Within r²SCAN+rVV10, Sr4Bi2N (space group I4/mmm) is found to have a volume-normalised absorption cross-section of a small spherical particle in water over 400–700 nm of 2.9 μm²/μm³ and a volume-normalised absorption cross-section of a small spherical particle in water over 700–1350 nm of 14 μm²/μm³.

Within r²SCAN, Cr21Fe2C6 (space group Fm-3m) is found to have a mean net atomic charge of Cr from Bader analysis of 0.48 e, a mean net atomic charge of Fe from Bader analysis of 0.00 e and a mean net atomic charge of C from Bader analysis of -1.69 e.

VSe2 (space group Fmm2) was studied in r²SCAN+rVV10, where its n(V 3d) per atom summed over filled states equals 3.8, its barycentre of the filled part of the V 3d band referenced to the valence band edge Ev equals -2.12 eV, its n(Se 4p) per atom summed over filled states equals 4.4 and its barycentre of the filled part of the Se 4p band referenced to the valence band edge Ev equals -2.97 eV.

Lu4Rh7Ge6 (space group Im-3m) was studied in r²SCAN, where its E_f equals -1.00 eV/atom.

C6H14N4O2 (space group C2/c) was studied in r²SCAN+rVV10, where its distance to the convex hull equals 60 meV atom⁻¹, its energy of cohesion equals 4.38 eV/atom and its crystal density equals 1.46 g/cm3.

Within r²SCAN, Mg2Pd7Sb2 (space group Imm2) is found to have an average interband dielectric loss factor ε″ over the 800–2500 nm band of 33.

Within r²SCAN, Sc3Rh5Si2 (space group P4/mbm) is found to have a λ at the reflectance dip of 510 nm and a reflectance at the dip of 39 %.

Within r²SCAN, Ag5SbO5 (space group C2/m) is found to have an atomic volume of 14.3 Å³ per atom.

KLaMgS3 (space group Pnma) was studied in r²SCAN+rVV10, where its hole effective mass along a equals 0.63 m_0, its hole effective mass along b equals 1.4 m_0 and its hole effective mass along the c axis equals 9.5 m_0.

Within r²SCAN, V4SiSb2 (space group I4/mcm) is found to have an EFG Vzz (Sb) of -8.49 ×10²¹ V/m², a Sb quadrupolar asymmetry parameter ηQ of 0.33, an absolute value of the nuclear quadrupole coupling constant of antimony of 111 MHz and a position of the highest-frequency peak in the antimony NQR spectrum of 32.8 MHz.

La3Au2Sn4 (space group C2/m) was studied in r²SCAN, where its second-order elastic constant C46 equals 1.7 GPa.

Within r²SCAN, CaSc2SiN4 (space group Cmcm) is found to have a mean Bader basin volume V_Bader of Ca of 12.1 Å3, a mean Bader basin volume V_Bader of Sc of 8.7 Å3, a mean Bader basin volume V_Bader of Si of 3.4 Å3 and a mean Bader basin volume V_Bader of N of 15.4 Å3.

NaCuSc2Cl8 (space group P-1) was studied in r²SCAN+rVV10 shifted to the HSE06 gap, where its n(0) equals 1.83, its ε∞ equals 3.33, its RI at 589 nm equals 1.88, its static electronic birefringence equals 0.138, its birefringence Δn at 589 nm equals 0.197 and its photon energy hν at the 1 per micron onset of direct absorption equals 3.10 eV.

ErSi2 (space group P6/mmm) was studied in r²SCAN, where its unscreened plasma frequency equals 7.28 eV, its root-mean-square Fermi velocity equals 7.86 ×10⁵ m/s, its ρλ equals 7.88 ×10⁻¹⁶ Ω m², its smallest principal plasma frequency equals 5.64 eV, its maximum plasma frequency equals 7.97 eV and its resistivity × MFP along the best axis equals 6.76 ×10⁻¹⁶ Ω m².

Ba2MgSn6 (space group P-3m1) was studied in r²SCAN (remark: metallic, and in good metals electrons carry most of the heat), where its B/G equals 2.14, its P-wave velocity VP equals 3.27 km/s, its shear-wave speed cs equals 1.76 km/s, its average speed of sound equals 1.96 km/s, its TD equals 187 K and its minimal lattice thermal conductivity (k_min) equals 0.39 W/(m K).

La3CuN (space group Pnma) was studied in r²SCAN, where its volume-normalised absorption cross-section of a small spherical particle in water over 400–700 nm equals 28 μm²/μm³ and its volume-normalised absorption cross-section of a small spherical particle in water over 700–1350 nm equals 5.9 μm²/μm³.